{"compound": "SrGa5", "space_group": "P6/mmm", "system": "(11-20) surface, 4.6 Å film", "method": "PET-OMat-S (machine-learned potential)", "surface formation energy [J m-2]": 0.49}
{"compound": "(001) Hg3Cs2Ge2S8 surface", "space_group": "P-1, no. 2", "system": "8.5 Å thin film", "method": "DFT-LDA", "remark": "doubtful: it includes the strain energy of another functional's geometry", "surface formation energy [J m-2]": 0.43}
{"compound": "(0001) GaZn2Rh surface", "space_group": "P6_3/mmc, no. 194", "system": "4.0 Å thin film", "method": "DFT (PBEsol)", "surface formation energy [J m-2]": 1.29}
{"compound": "(010) BiScS2 surface", "space_group": "C2/c, no. 15", "system": "9.1 Å thin film", "method": "PET-OMat-S (machine-learned potential)", "surface formation energy [J m-2]": 0.52}
{"compound": "(100) Ag6Au2Mn surface", "space_group": "C2/m, no. 12", "system": "11.7 Å thin film", "method": "r2SCAN+rVV10", "surface formation energy [J m-2]": 1.40}
{"compound": "NiIn3", "space_group": "P42/mnm", "system": "(100) surface, 16.9 Å film", "method": "HSEsol", "remark": "doubtful: it includes the strain energy of another functional's geometry", "surface formation energy [J m-2]": 0.91}
{"compound": "(010) Pt5Cr surface", "space_group": "Cmmm, no. 65", "system": "5.8 Å thin film", "method": "HISS", "remark": "doubtful: it includes the strain energy of another functional's geometry", "surface formation energy [J m-2]": 1.92}
{"compound": "(101) Zn3Ni2Rh surface", "space_group": "P4/mmm, no. 123", "system": "8.3 Å thin film", "method": "r2SCAN meta-GGA", "surface formation energy [J m-2]": 2.17}
{"compound": "NiSeS", "space_group": "P213", "system": "(001) surface, 14.2 Å film", "method": "r2SCAN+rVV10", "remark": "doubtful: it includes the strain energy of another functional's geometry", "surface formation energy [J m-2]": 0.55}
{"compound": "(100) PdSr3Ba surface", "space_group": "I4mm, no. 107", "system": "12.1 Å thin film", "method": "optPBE-vdW", "remark": "doubtful: it includes the strain energy of another functional's geometry", "surface formation energy [J m-2]": 0.42}
{"compound": "(010) Ag2SiTe3 surface", "space_group": "Cmc2_1, no. 36", "system": "11.4 Å thin film", "method": "r2SCAN meta-GGA", "surface formation energy [J m-2]": 0.20}
{"compound": "(010) AgGeSiP3 surface", "space_group": "Cm, no. 8", "system": "7.5 Å thin film", "method": "PET-MAD-S 1.6 (machine-learned potential)", "surface formation energy [J m-2]": 0.65}
{"compound": "(100) Sc5SiSe4 surface", "space_group": "I4/m, no. 87", "system": "4.3 Å thin film", "method": "HSE06 hybrid DFT", "remark": "doubtful: it includes the strain energy of another functional's geometry", "surface formation energy [J m-2]": 0.92}
{"compound": "Ta5Ru3", "space_group": "P4/mmm", "system": "(110) surface, 4.5 Å film", "method": "r2SCAN meta-GGA", "surface formation energy [J m-2]": 2.54}
{"compound": "(11-20) ZnHf2C surface", "space_group": "R-3m, no. 166", "system": "8.1 Å thin film", "method": "DFT-LDA", "remark": "doubtful: it includes the strain energy of another functional's geometry", "surface formation energy [J m-2]": 2.77}
{"compound": "(11-20) PdBaO3 surface", "space_group": "P6_3mc, no. 186", "system": "11.3 Å thin film", "method": "SevenNet-0 (machine-learned potential)", "surface formation energy [J m-2]": 0.57}
{"compound": "Au", "space_group": "C2/m", "system": "(110) surface, 9.9 Å film", "method": "EAM (force field)", "surface formation energy [J m-2]": 0.92, "observed": "Au (fcc, Fm-3m): mean surface energy 1.4 J/m² (solid surface tension)"}
{"compound": "(10-10) Ga2CuAu4Sr surface", "space_group": "R-3m, no. 166", "system": "5.1 Å thin film", "method": "r2SCAN meta-GGA", "surface formation energy [J m-2]": 0.70}
{"compound": "(100) CdNa2GeO4 surface", "space_group": "I-4, no. 82", "system": "10.3 Å thin film", "method": "MACE-MPA-0 (machine-learned potential)", "surface formation energy [J m-2]": 0.81}
{"compound": "(100) Ni3Fe7 surface", "space_group": "C2/m, no. 12", "system": "12.6 Å thin film", "method": "HSE06 hybrid DFT", "remark": "doubtful: it includes the strain energy of another functional's geometry", "surface formation energy [J m-2]": 1.91}
{"compound": "(001) NiIr2Ge4 surface", "space_group": "C2/m, no. 12", "system": "11.1 Å thin film", "method": "DFT (PBEsol)", "surface formation energy [J m-2]": 1.46}
{"compound": "(100) Ni2PdCo surface", "space_group": "I-4m2, no. 119", "system": "7.1 Å thin film", "method": "rMS-RPBEl", "remark": "doubtful: it includes the strain energy of another functional's geometry", "surface formation energy [J m-2]": 2.05}
{"compound": "(001) Y3Te2Se surface", "space_group": "I4/mmm, no. 139", "system": "9.1 Å thin film", "method": "HSE06 hybrid DFT", "remark": "doubtful: it includes the strain energy of another functional's geometry", "surface formation energy [J m-2]": 0.20}
{"compound": "ZnP2", "space_group": "Pna21", "system": "(100) surface, 9.2 Å film", "method": "r2SCAN meta-GGA", "surface formation energy [J m-2]": 0.61}
{"compound": "(11-20) Ni3CoRu2 surface", "space_group": "P3m1, no. 156", "system": "7.8 Å thin film", "method": "PET-OMat-S (machine-learned potential)", "surface formation energy [J m-2]": 2.43}
{"compound": "Mg3Hf3Zr", "space_group": "P63/m", "system": "(0001) surface, 4.9 Å film", "method": "DFT (PBEsol)", "surface formation energy [J m-2]": 1.28}
{"compound": "(11-20) PdIrBaO6 surface", "space_group": "P312, no. 149", "system": "5.2 Å thin film", "method": "DFT (PBEsol)", "surface formation energy [J m-2]": 0.90}
{"compound": "Ce2Si7", "space_group": "Cmmm", "system": "(110) surface, 22.8 Å film", "method": "MACE-MPA-0 (machine-learned potential)", "surface formation energy [J m-2]": 0.98}
{"compound": "(100) AlZn2Mg2 surface", "space_group": "P4/mbm, no. 127", "system": "9.9 Å thin film", "method": "r2SCAN meta-GGA", "surface formation energy [J m-2]": 1.04}
{"compound": "(10-10) Pt3SeTe5 surface", "space_group": "P31m, no. 157", "system": "12.1 Å thin film", "method": "DFT (PBEsol)", "surface formation energy [J m-2]": 0.94}
{"compound": "(001) Pt8Te surface", "space_group": "I4/mmm, no. 139", "system": "5.9 Å thin film", "method": "PET-OMat-S (machine-learned potential)", "surface formation energy [J m-2]": 1.42}
{"compound": "(0001) Bi8Pd3Pt surface", "space_group": "R-3, no. 148", "system": "3.9 Å thin film", "method": "PET-OMAD-S (machine-learned potential)", "surface formation energy [J m-2]": 0.36}